AgCu7 [P4/mmm]
functional: r²SCAN+SOC
enthalpy of formation: 0.05 eV atom⁻¹

Sr4Ir4CdInSi2 [I4mm]
functional: PET-OMat-S (machine-learned potential)
enthalpy of formation: -0.48 eV atom⁻¹

KLaSi2O6 [Fm-3m]
functional: r²SCAN+D3(BJ)
enthalpy of formation: -2.92 eV atom⁻¹

In3Al2P2Bi3 [R3m]
functional: DFT (r2SCAN)
enthalpy of formation: -0.09 eV atom⁻¹

Ti4Si3Pd [P4/mmm]
functional: r²SCAN+SOC
enthalpy of formation: -0.60 eV atom⁻¹

VTlF3 [Pm-3m]
functional: DFT-PBEsol
enthalpy of formation: -2.14 eV atom⁻¹

Hf2TaC3 [P-3m1]
functional: hybrid DFT (HSE06)
enthalpy of formation: -0.99 eV atom⁻¹

Zn3HgW2O8 [P1]
functional: DFT-PBEsol
enthalpy of formation: -1.61 eV atom⁻¹

HfPtSi [P63mc]
functional: hybrid DFT (HSE06)
enthalpy of formation: -1.16 eV atom⁻¹

Cu2ZnIn2Se5 [Cm]
functional: AM05
remark: doubtful: it includes the strain energy of another functional's geometry
enthalpy of formation: -0.40 eV atom⁻¹

YPd5Sb [P4/mmm]
functional: optB88-vdW
remark: doubtful: it includes the strain energy of another functional's geometry
enthalpy of formation: -0.59 eV atom⁻¹

BaAgPSe3 [P21/m]
functional: r²SCAN+SOC
remark: doubtful: it includes the strain energy of another functional's geometry
enthalpy of formation: -0.75 eV atom⁻¹

KNa2TlBr4 [P2/m]
functional: DFT-PBEsol
enthalpy of formation: -1.51 eV atom⁻¹

CeZn2GaAl [Imm2]
functional: rMS-RPBEl
remark: doubtful: it includes the strain energy of another functional's geometry
enthalpy of formation: -0.42 eV atom⁻¹

Ti2CuAg3 [P-6m2]
functional: hybrid DFT (HSE06)
enthalpy of formation: 0.15 eV atom⁻¹

ZrTaC [C2/m]
functional: DFT (r2SCAN)
enthalpy of formation: -0.66 eV atom⁻¹

Sn2SiGeSe6 [P21]
functional: DFT (LDA)
remark: doubtful: it includes the strain energy of another functional's geometry
enthalpy of formation: -0.34 eV atom⁻¹

Ti2Nb4N3 [Cm]
functional: hybrid DFT (HSE06)
remark: doubtful: it includes the strain energy of another functional's geometry
enthalpy of formation: -1.20 eV atom⁻¹

TaTiW3 [I4mm]
functional: DFT (r2SCAN)
enthalpy of formation: -0.04 eV atom⁻¹

Rb2HSeI [P21/m]
functional: DFT-PBEsol
enthalpy of formation: -1.07 eV atom⁻¹

Ca2CuPt3 [R-3m]
functional: DFT-PBEsol
enthalpy of formation: -0.80 eV atom⁻¹

Y4C2SbP [P-6m2]
functional: hybrid DFT (HSE06)
enthalpy of formation: -0.84 eV atom⁻¹

ScBiO4 [C2/c]
functional: DFT (r2SCAN)
enthalpy of formation: -2.10 eV atom⁻¹

Ca2LaBiO6 [C2/m]
functional: r²SCAN+D3(BJ)-ATM
enthalpy of formation: -2.59 eV atom⁻¹

SrLaAuIn [F-43m]
functional: DFT-PBEsol
enthalpy of formation: -0.54 eV atom⁻¹

Heusler Rh2CuSn [Fm-3m]
functional: TM
enthalpy of formation: -0.44 eV atom⁻¹

MgYCuGa [F-43m]
functional: DFT (r2SCAN)
enthalpy of formation: -0.39 eV atom⁻¹

Au2SiSe3 [Imm2]
functional: DFT (r2SCAN)
enthalpy of formation: -0.08 eV atom⁻¹

Al2ScPd2 [C2/m]
functional: WC
enthalpy of formation: -0.81 eV atom⁻¹

LaMo2Ga2C [P4/mmm]
functional: vdW-DF3-opt2
enthalpy of formation: -0.39 eV atom⁻¹

kesterite MgCu2SnSe4
functional: PBEsol+D3
enthalpy of formation: -0.49 eV atom⁻¹

HfTa2CN2 [I4mm]
functional: optPBE-vdW
enthalpy of formation: -1.18 eV atom⁻¹